Calculated properties

Compound & Space group & Functional & Result \\
\hline
holmium stannate & No. 227 & DFT-r2SCAN & electric field gradient V$_{zz}$ at Sn 10.2 ×10²¹ V/m²; (V$_{xx}$ − V$_{yy}$)/V$_{zz}$ at the Sn site 0.00 \\
CdCl2·2H2O & C2/m & r2SCAN+rVV10 & hole effective mass at 11° from [10$\bar{1}$] 1.0 m0; hole effective mass at 24° from [101] 1.6 m0; m$_h$* (∥ b) 35 m0 \\